Computed values

r2SCAN shifted to the HSE06 gap run on gadolinium neptunium oxide (Gd6NpO12) (#148) finished: refractive index at 589 nm (across c) = 2.11, refractive index at 589 nm (along c) = 2.05
r2SCAN+rVV10 shifted to the HSE06 gap run on strontium cadmium chloride (SrCd2Cl6) (#162) finished: refractive index at 589 nm (across c) = 1.79, refractive index at 589 nm (along c) = 1.78
r2SCAN shifted to the HSE06 gap run on Li4ZnN3H3 (#44) finished: refractive index at 589 nm (along a) = 2.01, refractive index at 589 nm (along b) = 1.96, refractive index at 589 nm (along c) = 1.88
r2SCAN+rVV10 shifted to the HSE06 gap run on rubidium rhenium chloride (RbReCl4) (#63) finished: refractive index at 589 nm (along a) = 2.30, refractive index at 589 nm (along b) = 1.47, refractive index at 589 nm (along c) = 1.64
r2SCAN shifted to the HSE06 gap run on yttrium scandium sulfide (Y2Sc4S9) (#165) finished: refractive index at 589 nm (across c) = 2.70, refractive index at 589 nm (along c) = 2.71
r2SCAN shifted to the HSE06 gap run on Fr2GeF6 (#164) finished: refractive index at 589 nm (across c) = 1.53, refractive index at 589 nm (along c) = 1.52
r2SCAN shifted to the HSE06 gap run on AgPdAsO6 (#163) finished: refractive index at 589 nm (across c) = 2.10, refractive index at 589 nm (along c) = 1.23
r2SCAN shifted to the HSE06 gap run on MgZr4(PO4)6 (#7) finished: refractive index at 589 nm (at 57° from c) = 1.68, refractive index at 589 nm (along b) = 1.68, refractive index at 589 nm (at 22° from a) = 1.69
r2SCAN+rVV10 shifted to the HSE06 gap run on lanthanum tin bromide (La2SnBr8) (#12) finished: refractive index at 589 nm (at 38° from c) = 2.09, refractive index at 589 nm (along b) = 2.25, refractive index at 589 nm (at 39° from a) = 2.28
r2SCAN+rVV10 shifted to the HSE06 gap run on Tl2Ge2S5 (#15) finished: refractive index at 589 nm (at 10° from a) = 2.66, refractive index at 589 nm (along b) = 2.66, refractive index at 589 nm (at 28° from c) = 2.69
r2SCAN shifted to the HSE06 gap run on AlVO4 (P-1) finished: refractive index at 589 nm (at 31° from a) = 1.99, refractive index at 589 nm (at 45° from b) = 2.03, refractive index at 589 nm (another way at 45° from b) = 2.08
r2SCAN+rVV10 shifted to the HSE06 gap run on KLiPtCl6 (P312) finished: refractive index at 589 nm (across c) = 1.96, refractive index at 589 nm (along c) = 1.91